Computed values

Formula  Symmetry  Method  Result
lead thulium copper selenide (PbTmCuSe3)  Pnma, no. 62  r²SCAN  me*[010] 0.44 m_e; effective electron mass in the c direction 0.49 m_e; a-axis electron effective mass 1.1 m_e
lead zinc titanium oxide (PbZnTi2O6)  C2/c, no. 15  r²SCAN  electron m* at 3° relative to the c axis 1.6 m_e; mn* at 3° to the bc-plane normal 3.4 m_e; me*[010] 6.1 m_e
cesium indium molybdenum oxide (CsInMo2O8)  P-3m1, no. 164  r²SCAN  conduction-band effective mass parallel to the ab plane 3.6 m_e
C10H11NO2  P2_1, no. 4  r²SCAN+rVV10  me*[010] 4.0 m_e; a-axis electron effective mass 7.2 m_e; electron effective mass perpendicular to the ab plane 29 m_e
RbNbTeO6  Imma, no. 74  r²SCAN  effective electron mass in the c direction 0.65 m_e; a-axis electron effective mass 0.98 m_e; me*[010] 2.1 m_e
rubidium strontium tantalum oxide (RbSr2Ta3O10)  P4/mmm, no. 123  r²SCAN  conduction-band effective mass parallel to the ab plane 0.30 m_e
manganese palladium oxide (MnPd2O6)  Pnnm, no. 58  r²SCAN  a-axis electron effective mass 0.51 m_e; me*[010] 0.67 m_e; effective electron mass in the c direction 1.4 m_e
strontium lanthanum iridium oxide (Sr2LaIrO6)  C2/m, no. 12  r²SCAN  me*[010] 4.0 m_e; effective mass of electrons at an angle of 3° to the crystallographic a axis 6.7 m_e; electron effective mass along a direction 3° from the reciprocal axis c* 7.1 m_e
barium erbium zinc oxide (BaEr2ZnO5)  Pnma, no. 62  r²SCAN  me*[010] 0.67 m_e; effective electron mass in the c direction 0.89 m_e; a-axis electron effective mass 1.4 m_e
C4H6N2O4S  P-1, no. 2  r²SCAN+rVV10  effective mass of electrons at an angle of 2° to the crystallographic a axis 1.2 m_e; electron effective mass at 4° from the normal to the ac plane 7.8 m_e
barium strontium sulfide (Ba4SrS5)  Immm, no. 71  r²SCAN+rVV10  a-axis electron effective mass 0.43 m_e; me*[010] 0.47 m_e; effective electron mass in the c direction 0.47 m_e
bismuth gallium ruthenium oxide (BiGa2RuO8)  Cmmm, no. 65  r²SCAN  a-axis electron effective mass 3.5 m_e; me*[010] 4.3 m_e